We ran DD-PBE0 on HSE06 geometries on magnesium incorporated on the zirconium sublattice next to tantalum incorporated on the zirconium sublattice in baddeleyite (ZrO₂) (charge -2, spin 1/2, about C1 symmetry, nucleus: Zr with 7 O at 2.07 to 2.26 Å, 3.47 Å from the atom with the most spin) (remark: not checked against measurements) and found that its ⁹¹Zr quadrupole coupling constant CQ is -20.5 MHz.